An In atom (bonded to 6 O at 2.09 to 2.49 Å) in low-density a-InGaZnO₄ (ρ = 5.53 g/cm³) (defect-free, melt-quenched sample 1) was studied in LAK on r2SCAN geometries (remark: such values missed their lab check, which had only other elements; a learned potential made the glass), where its ¹¹⁵In NQCC (C_Q) equals -240 MHz.

An In atom (bonded to 6 O; 3.85 Å from the defect) at interstitial H (charge -1; as H on metal; nearest metals Zn at 1.7 Å, In at 1.8 Å, Zn at 2.6 Å, Zn at 3.1 Å and Ga at 3.2 Å) in amorphous In-Ga-Zn-O (In:Ga:Zn = 5:1:3) was studied in LAK on r2SCAN geometries (remark: such values missed their lab check, which had only other elements; a learned potential made the glass; usually not the lowest form at this charge), where its ¹¹⁵In NQCC (C_Q) equals 151 MHz.

An In atom (bonded to 6 O at 2.06 to 2.56 Å) in amorphous In-Ga-Zn-O (In:Ga:Zn = 2:1:1) (defect-free, melt-quenched sample 4) was studied in HSE06 on r2SCAN geometries (remark: such values missed their lab check, which had only other elements; a learned potential made the glass), where its ¹¹⁵In NQCC (C_Q) equals 293 MHz.

Within r2SCAN with semicore states, an In atom (bonded to 6 O at 2.13 to 2.41 Å) in amorphous In-Ga-Zn-O (In:Ga:Zn = 10:1:1) (defect-free, melt-quenched sample 3) (remark: such values missed their lab check, which had only other elements; a learned potential made the glass; the sign means little, as η is near 1) is found to have a ¹¹⁵In NQCC (C_Q) of -84 MHz.

Within DFT-r2SCAN, an In atom (bonded to 6 O at 2.09 to 2.41 Å) in amorphous In-Ga-Zn-O (In:Ga:Zn = 3:1:1) (defect-free, melt-quenched sample 2) (remark: such values missed their lab check, which had only other elements; a learned potential made the glass; the sign means little, as η is near 1) is found to have a ¹¹⁵In NQCC (C_Q) of 181 MHz and an EFG asymmetry parameter η of 0.90.

An In atom (bonded to 5 O; 3.71 Å from the defect) at an O vacancy (charge +2; the missing O was bonded to 2 In and 1 Ga; nearest metals In at 2.2 Å, In at 2.4 Å, Ga at 2.8 Å, Ga at 3.1 Å and Ga at 3.4 Å) in amorphous ternary oxide containing indium and gallium in a mole ratio of 1 to 1 was studied in LAK on r2SCAN geometries (remark: such values missed their lab check, which had only other elements; a learned potential made the glass; includes a lasting rearrangement of the glass), where its ¹¹⁵In NQCC (C_Q) equals -181 MHz.

An In atom (bonded to 5 O; 3.25 Å from the defect) at interstitial H (charge -1; as a hydroxyl; nearest metals Zn at 2.4 Å, Zn at 2.6 Å, Zn at 2.7 Å, Zn at 2.7 Å and Zn at 2.9 Å) in amorphous ternary oxide containing indium and zinc in a mole ratio of 1 to 1 was studied in HSE06 on r2SCAN geometries (remark: such values missed their lab check, which had only other elements; a learned potential made the glass; it may ionize in a larger cell; metals trap two of the electrons, and in HSE06 such forms are almost never as stable as charge +1; includes a lasting rearrangement of the glass), where its ¹¹⁵In NQCC (C_Q) equals -210 MHz.

An In atom (bonded to 6 O at 2.04 to 2.47 Å) in amorphous ternary oxide containing indium and gallium in a mole ratio of 3 to 1 (defect-free, melt-quenched sample 2) was studied in LAK on r2SCAN geometries (remark: such values missed their lab check, which had only other elements; a learned potential made the glass), where its ¹¹⁵In NQCC (C_Q) equals 317 MHz.